Within ωB97M-V/SMD//B3LYP-D4, the first intermediate in the aqueous cleavage of the Si-N bond of SiF-NH at a corner of the cage Si4(NH)6, whose other corners bear H (a cluster model of silicon nitride) by HF (3 further explicit waters, etchant at 1 mol/L, associative path; at this point: adduct) is found to have a Si-N Wiberg bond order (bond to the leaving group) of 0.73, an IAO partial charge of the central Si of 1.85 e and a partial charge on the leaving nitrogen from intrinsic atomic orbital analysis of -1.18 e.
Within scalar-relativistic r2SCAN, an isolated neutral Sn–Re atom pair (lowest-energy state found, μ > 0 for Re(δ+) polarity) is found to have a μ(R = 0.9 Å) of 2.12 D, a μ(R = 1 Å) of 2.42 D, a μ(R = 1.1 Å) of 2.19 D, a μ(R = 1.2 Å) of 1.71 D, a μ(R = 1.3 Å) of 1.26 D and a μ(R = 1.4 Å) of 0.27 D.
polar orthorhombic (Pca21) ZrO<sub>2</sub> with Nd on 6.25% of the cation sites and compensating vacancies on 1.56% of the O sites (film orientation (111), 0% biaxial strain, Zr<sub>30</sub>Nd<sub>2</sub>O<sub>63</sub> simulation cell, one quasi-random structure) was studied in r2SCAN+rVV10, where its cell volume normalized per cation site equals 34.48 Å³, its mean displacement of the anions along the polar axis from the cubic fluorite positions equals 0.272 Å and its (σ<sub>xx</sub> + σ<sub>yy</sub>)/2 with z along the plane normal, tensile positive equals 0.1 GPa.
Within r2SCAN on HSE06 geometries, substitutional Co on the Si site in 4H-silicon carbide (4H polytype, charge 0, spin 1/2, on the hexagonal site of Si, about Cs symmetry, nucleus: Si with 4 C at 1.88 to 1.89 Å, 3.12 Å from the atom with the most spin, mean of 3 alike) (remark: may be spin-contaminated) is found to have a Voronoi atomic spin population ρ of 0.015 electrons.
Within r2SCAN-D4//ωB97X-D3(BJ), the gas-phase dipolar dissociation e⁻ + Mo(CO)2(N2) → Mo(CO)2⁻ + N2⁺ + e⁻ (remark: not checked against measurements) is found to have a thermochemical threshold E<sub>th</sub>(0 K) of 15.68 eV.
Within HSE06 on r2SCAN+rVV10 geometries, column-ordered Sc-substituted GaN (50% of cations, whole columns along c) in the layered hexagonal structure with the buckling fixed at zero (unstrained Ga<sub>24</sub>Sc<sub>24</sub>N<sub>48</sub> supercell) (remark: not checked against measurements) is found to have an energy difference from the wurtzite phase, E − E<sub>wurtzite</sub> of 93.9 meV per formula unit.
A Ta-on-Si antisite defect in ditantalum silicide in I4/mcm was studied in DFT-r2SCAN, where its relaxation volume V<sub>rel</sub> calculated with a supercell of 96 lattice sites equals 10.1 Å³ and its Bader net charge of the tantalum atom in the antisite defect equals -0.57 e.
Within r2SCAN+rVV10, the coherent Ni/TaC(100) film-substrate system, with Ni strained to the bare substrate (2 ML film) is found to have a work function (WF) of 4.59 eV, a minimum interatomic distance between the first monolayer and substrate C of 1.88 Å, a Bader charge per atom in the first layer of -0.01 e, a top-layer spin magnetic moment per atom (Hirshfeld, absolute value) of 0.90 μB and an ε<sub>d</sub> − E<sub>F</sub> (top layer) of -1.64 eV.
An O atom (bonded to 3 Al at 1.85 to 1.99 Å; 3.4 Å from the defect's centre; 1.6 Å into the amorphous Al2O3 from the interface) at interstitial H (charge +1; 2.2 Å into the amorphous Al2O3 from the interface) in a stack of a-ZrO<sub>2</sub> on a-Al<sub>2</sub>O<sub>3</sub> was studied in PBEsol ΔSCF on HSE06 geometries (remark: atoms' shifts narrowly missed their lab check; one small model of the interface; includes a wider rearrangement of the stack), where its E<sub>B</sub>(O 1s, with defect) − E<sub>B</sub>(O 1s, same atom without defect) equals 0.07 eV, its initial-state term of ΔE<sub>B</sub>(O 1s) relative to the same atom in the defect-free model equals 0.12 eV and its contribution of final-state screening to the oxygen 1s XPS shift compared with the same atom without the defect equals -0.05 eV.
An F atom (bonded to 2 Zr of the surface) of reacted SiF4 (split into F3Si (on O and Zr) and F (on Zr)) on bare monoclinic ZrO2(-111) (coverage 0.75 per nm²) was studied in r2SCAN on r2SCAN+rVV10 geometries (remark: other products may be lower), where its initial-state Bader charge of F (no core hole) equals -0.78 e, its q<sub>Bader</sub>(F) with the core hole (hole charge included) equals -0.03 e and its extra electrons in the adsorbate's Bader volumes with the core hole relative to the ground state (overestimate of charge transfer) equals 0.23.
zinc blende GaN doped with 4.17% Er on the cation sites (fully relaxed, single Ga<sub>46</sub>Er<sub>2</sub>N<sub>48</sub> SQS) was studied in DFT (LDA) (remark: not checked against measurements), where its unit-cell parameter a equals 4.485 Å.
Within ωB97X-D3(BJ), gaseous Zn(OAc)2 (name: bis(acetato)zinc) is found to have a zero-point vibrational energy of 2.807 eV.